crystal, system, method, remark, "reaction energy before product desorption, relative to the separated reactants [eV]"
a-HfO₂ slab with 6.7 surface OH per nm², "reaction [C8H17O3P]* + HfCl4 → Cl* + [C8H17O3P]HfCl3* at a full inhibitor layer of octylphosphonic acid (bound by OctPO3H2 + OH* → PC8H17O3* + H* + H2O; 5.0 per nm²), supercell area of 1.19 nm²", rev-vdW-DF2//r2SCAN+rVV10, not checked against measurements; one patch of a glass that a learned potential made; the reference layer relaxed to a lower form, 1.01